First-principles data

Cr3FeAs4 (P2/m)
functional: DFT (r2SCAN)
Cr 3d PDOS at E_F (states/eV/Cr atom): 0.28
Fe 3d PDOS at E_F (states/eV/Fe atom): 0.46
As 4s PDOS at E_F (states/eV/As atom): 0.015
As 4p PDOS at E_F (states/eV/As atom): 0.20

Ca2Ni2Ga (C2/c)
functional: DFT (r2SCAN)
Ca 3d PDOS at E_F (states/eV/Ca atom): 0.19
Ni 3d PDOS at E_F (states/eV/Ni atom): 0.34
Ga 4s PDOS at E_F (states/eV/Ga atom): 0.025
Ga 4p PDOS at E_F (states/eV/Ga atom): 0.63

ScPtGaSi (C2/m)
functional: DFT (r2SCAN)
Sc 3d PDOS at E_F (states/eV/Sc atom): 0.54
Pt 5d PDOS at E_F (states/eV/Pt atom): 0.15
Ga 4s PDOS at E_F (states/eV/Ga atom): 0.032
Ga 4p PDOS at E_F (states/eV/Ga atom): 0.16
Si 3p PDOS at E_F (states/eV/Si atom): 0.13

PtAu2Zn (P4mm)
functional: DFT (r2SCAN)
Pt 5d PDOS at E_F (states/eV/Pt atom): 0.30
Au 5d PDOS at E_F (states/eV/Au atom): 0.085
Zn 3d PDOS at E_F (states/eV/Zn atom): 0.008

TiMo2Ga2 (P4/mbm)
functional: DFT (r2SCAN)
Ti 3d PDOS at E_F (states/eV/Ti atom): 0.58
Mo 4d PDOS at E_F (states/eV/Mo atom): 0.57
Ga 4s PDOS at E_F (states/eV/Ga atom): 0.002
Ga 4p PDOS at E_F (states/eV/Ga atom): 0.033

Ca2Y2Au3 (R-3m)
functional: DFT (r2SCAN)
Ca 3d PDOS at E_F (states/eV/Ca atom): 0.43
Y 4d PDOS at E_F (states/eV/Y atom): 1.14
Au 5d PDOS at E_F (states/eV/Au atom): 0.054

WPd6Cu (P4/mmm)
functional: DFT (r2SCAN)
W 5d PDOS at E_F (states/eV/W atom): 0.75
Pd 4d PDOS at E_F (states/eV/Pd atom): 0.33
Cu 3d PDOS at E_F (states/eV/Cu atom): 0.35

PtAgAu4 (Cmc21)
functional: DFT (r2SCAN)
Pt 5d PDOS at E_F (states/eV/Pt atom): 0.50
Ag 4d PDOS at E_F (states/eV/Ag atom): 0.053
Au 5d PDOS at E_F (states/eV/Au atom): 0.10